DFT results

Ga₃NiPt₄Sr₂ (#115), neutral vacant gallium site (5-fold site), periodic cell with 30 atoms by PBEsol -> mean outward shift of the defect site's first shell of neighbours 0.047 Å, largest shift of a host atom 0.681 Å
ordered Cd₀.₅Zn₀.₅Te (#1), neutral vacant zinc site (site 2 of 4), periodic cell with 32 atoms by r2SCAN -> mean outward shift of the defect site's first shell of neighbours -0.127 Å, largest shift of a host atom 0.239 Å
NiPt₂Co₂Fe₁₁ (#25), neutral vacant cobalt site (site 1 of 2), periodic cell with 32 atoms by r2SCAN -> mean outward shift of the defect site's first shell of neighbours -0.064 Å, largest shift of a host atom 0.076 Å
ZnTbRbTe₃ (#63), neutral vacant zinc site, periodic cell with 36 atoms by PBEsol (remark: not the ground state) -> mean outward shift of the defect site's first shell of neighbours 0.084 Å, largest shift of a host atom 0.167 Å
Co₉WNb₂ (#160), neutral vacant niobium site (site 2 of 2), periodic cell with 36 atoms by r2SCAN -> mean outward shift of the defect site's first shell of neighbours -0.116 Å, largest shift of a host atom 0.137 Å
MoRh2Cu (I4/mmm), neutral Mo vacancy, 32-atom cell by r2SCAN -> mean outward shift of the defect site's first shell of neighbours -0.016 Å, largest shift of a host atom 0.044 Å
MnC6N6H8O2 (C2/m), neutral H vacancy (site 2 of 3), 46-atom cell by r2SCAN+rVV10 -> mean outward shift of the defect site's first shell of neighbours 0.062 Å, largest shift of a host atom 0.765 Å
Cr₂CaSe₄ (#10), neutral vacant selenium site (3-fold site), periodic cell with 28 atoms by r2SCAN -> mean outward shift of the defect site's first shell of neighbours 0.082 Å, largest shift of a host atom 0.167 Å